{"compound": "MgCp2 adsorbed on bare W(110)", "system": "molecular adsorption, coverage 0.88 nm⁻²", "method": "rev-vdW-DF2", "remark": "the same calculation in r2SCAN+rVV10 missed its lab check; partly dissociated, with a bond stretched by over 18%", "adsorption energy, defined as E(adsorbate/surface) − E(surface) − E(free adsorbate) [eV]": -2.64}